Al4O8Si in P-1, triclinic (temperature: 600) was studied in Boltzmann equation in r2SCAN, where its average lattice thermal conductivity at 600 K (r2SCAN) equals 7.7 W/m·K, its minimum over directions of the lattice thermal conductivity κ_l at 600 K from r2SCAN Boltzmann transport equals 5.38 W/m·K, its κ_L anisotropy (max/min) at 600 K from the r²SCAN phonon BTE equals 2.01, its mean relative phonon linewidth at 600 K (BTE, r2SCAN) equals 2.30 % and its fractional contribution of intermode tunnelling to κ_ph at T = 600 K from the phonon Boltzmann equation in r2SCAN equals 18.00 %.